Calculated properties

With MS2, we obtain for rock-salt TaC in Fm-3m an enthalpy of formation of -0.59 eV/atom. In experiments on it, the formation enthalpy is -144.7 kJ/mol (298 K).
With MACE-MPA-0+D3(BJ) (machine-learned potential), we obtain for Ag1 Bi1 O7 Ta2 in #123 an enthalpy of formation of -2.12 eV/atom.
With GGA-PBEsol, we obtain for Al1 Ga1 N4 Sc2 in #8 an enthalpy of formation of -1.33 eV/atom.
Calculations on Co3 Pd3 Sb2 in #99 with PET-OMat-S (machine-learned potential) yield an enthalpy of formation of -0.12 eV/atom.
With PET-OMat-S (machine-learned potential), we obtain for YGa4N5 in R-3m an enthalpy of formation of -0.30 eV/atom.
With GGA-PBE, we obtain for As1 Mg2 Rb1 S1 in #119 an enthalpy of formation of -0.80 eV/atom.
Calculations on Ag3 Ba2 La1 O7 in #47 with optB88-vdW (remark: doubtful: it includes the strain energy of another functional's geometry) yield an enthalpy of formation of -1.82 eV/atom.
With GGA-PBEsol, we obtain for In1 O6 Sc3 in #8 an enthalpy of formation of -3.08 eV/atom.
With DFT-LDA, we obtain for PtSnWTe6 in P3m1 (remark: doubtful: it includes the strain energy of another functional's geometry) an enthalpy of formation of -0.04 eV/atom.
With PET-OMat-S (machine-learned potential), we obtain for ordered Mg₀.₇₅Zn₀.₂₅S in #166 an enthalpy of formation of -1.19 eV/atom.
With GGA-PBEsol, we obtain for Al1 As1 Ga1 Sb1 in #156 an enthalpy of formation of -0.22 eV/atom.
With revPBE, we obtain for LaTiO₃ (lanthanum titanium trioxide) in #156 (remark: doubtful: it includes the strain energy of another functional's geometry) an enthalpy of formation of -2.66 eV/atom.